Calculated properties

Q: What does PET-MAD-S 1.6 (machine-learned potential) give for hexagonal La₃RhCd₃Sn₂ (P6̄2m)?
A: The bulk modulus B is 57 GPa.